| Crystal | Case | Theory | Remark | Result |
|---|---|---|---|---|
| a C vacancy with added H near the interface of nitrided SiO2 on the polar faces of 4H-SiC | 3.8 Å into the 4H-SiC from interface 1, the Si face, (0001), of 4H-SiC against nitrided SiO2 | TASK | one site in one model; the passivant doesn't stay bonded at the defect; the defect moves or rebonds away from this site; the same calculation in HSE06 missed its lab check | ε(0/-1) − E_VBM, 4H-SiC 2.11 eV |
| interstitial C near the interface of Al2O3 on 4H-SiC(0001) | 3.1 Å into the amorphous Al2O3 from interface 1, the Si face, (0001), of 4H-SiC against Al2O3, bonded to 1 Al + 2 O at charge +2, bonded to 4 Al at charge -4 | TASK | one site in one model; includes a wider rearrangement of the stack; the defect moves or rebonds away from this site; its depth differs with its charge; the same calculation in HSE06 missed its lab check | ε(0/-3) − E_VBM, 4H-SiC 1.31 eV |